First-principles data

crystal & space group & case & method & ρλ along the a axis at constant λ [×10⁻¹⁶ Ω m²] & product of bulk resistivity and electron mean free path for current along c, with constant mean free path [×10⁻¹⁶ Ω m²] & ρλ (constant λ, from direction-averaged σ) [×10⁻¹⁶ Ω m²] \\
\hline
PbTa3S6 & P63/mcm & r2SCAN structure & PBEsol & 26.3 & 363 & 38.1 \\